Crystal	Space group	Theory	Result
Hf$_2$ZrN	Pnna	r2SCAN meta-GGA	resistivity times mean free path along worst axis 72.3 ×10⁻¹⁶ Ω m²
Ag$_2$BiGaS$_4$	Pmn2$_1$	r2SCAN with spin–orbit coupling	valence spin splitting 0.00 meV; valence spin splitting coefficient α 0.05 eV Å; conduction spin splitting 58 meV
Ni3VS4	P-43m	r2SCAN meta-GGA	bulk over shear modulus 2.05; longitudinal sound speed 4.63 km/s; transverse sound speed 2.52 km/s; mean sound speed 2.81 km/s; Debye temperature 319 K; minimum lattice thermal conductivity 0.78 W/(m K)
ZrTa2N	P4/nmm	r2SCAN meta-GGA	resistivity times mean free path along worst axis 14.4 ×10⁻¹⁶ Ω m²
C$_4$H$_{18}$Cl$_6$Hg$_3$N$_2$O$_2$S$_2$	P$\bar{1}$	r2SCAN+rVV10	electrons per atom (filled shells, N 2p) 3.8; band centre from the valence band top (filled shells, N 2p) -7.31 eV; electrons per atom (filled shells, H 1s) 0.5; band centre from the valence band top (filled shells, H 1s) -5.97 eV; electrons per atom (filled shells, Hg 5d) 9.9; band centre from the valence band top (filled shells, Hg 5d) -5.41 eV
LaYSe$_3$	Pmmn	r2SCAN+rVV10	distance to the next valence band 0.01 eV
Sc6VO12	R-3	r2SCAN meta-GGA	field gradient Vzz (Sc) -5.29 ×10²¹ V/m²; field gradient's asymmetry (Sc) 0.48; quadrupole coupling size (Sc) 28.1 MHz; highest NQR line (Sc) 5.89 MHz; field gradient Vzz (V) 2.24 ×10²¹ V/m²; field gradient's asymmetry (V) 0.00
PtAg2Au4	C2/m	r2SCAN meta-GGA	interband ε2 (3 eV) 8.6; interband ε2 (5 eV) 5.0
SrAlGe	P63/mmc	r2SCAN meta-GGA	shear modulus 38.2 GPa; Young's modulus 91.3 GPa; Poisson ratio 0.19; density 4.07 g/cm³; hydrostatic bulk modulus 45.9 GPa; universal anisotropy index 0.46
YTeCl	Pmmn	r2SCAN+rVV10 shifted to the HSE06 gap	calculated onset above band gap 0.85 eV; onset of direct absorption at 10 per μm 3.08 eV; direct absorption at 589 nm 0.00 per μm; efficiency of an ideal solar cell 0.5 μm thick by direct absorption 5.6 %
Ti2Mn3Al	P4/mmm	r2SCAN meta-GGA	states at the Fermi level 0.76 per eV per atom
Hf$_4$PdCuP$_2$	Pm	r2SCAN meta-GGA	states at the Fermi level 0.51 per eV per atom